First-principles data

Calculations on tetragonal TaNbCN (space group P4/mmm, #123) (+2.4% biaxial strain in the (100) plane) with DFT-r2SCAN yield a DOS near EF (about ±0.2 eV) of 0.391 states/eV per atom, a ⟨vF⟩ of 8.557 10⁵ m/s, a strain energy of 22.85 meV/atom and a mean in-plane stress σ∥ (positive = tensile) of 13.76 GPa.

With DFT-PBE, we obtain for cubic VFeSb (on the lattice of NbFeSb) a modulus of rigidity (Hill average) of 41.59 GPa, an E_Hill of 110.4 GPa, an elastic stiffness constant C11 of 204.1 GPa, an elastic stiffness constant C12 of 57.61 GPa and an elastic stiffness constant C44 of 27.95 GPa.

With DFT (LDA), we obtain for Ba2TiSnO6 (space group P4/mmm) (-1.5% biaxial strain in the (001) plane) a strain energy of 7.014 meV/atom and a mean in-plane stress σ∥ (positive = tensile) of -5.936 GPa.

Calculations on wurtzite MgO (space group P63mc, #186) with PBE+D3(BJ) yield a lowest optical phonon frequency at Γ (imaginary shown as negative) of 189.8 cm-1.

With DFT-PBEsol, we obtain for monoclinic hafnium zirconium nitride HfZrN2 (space group C2/m, #12) a crystallographic density Dx of 10.27 g/cm3, an average nearest-neighbor distance of 2.268 Å, an a-axis lattice constant of 12.50 Å, a b-axis lattice constant of 3.139 Å, a lattice constant c of 7.835 Å and a β angle of the conventional unit cell of 110.1 °.

Calculations on monoclinic Ni4GeSi3 (space group Pm, #6) (+0.75% uniaxial strain along [001]) with DFT (LDA) yield a mean atomic volume of 11.9 Å3/atom.

With HSE06@PBE, we obtain for monoclinic SnGe2STe2 (space group Cm, #8) (+2% uniaxial strain along [010]) a calculated band gap of 0.76 eV.

With DFT-PBE, we obtain for hexagonal magnesium titanium oxide Mg2Ti3O8 (space group P63mc, #186) (on the lattice of Mg2Zr3O8) a calculated smallest valence-to-conduction band gap at the same k-point of 2.568 eV.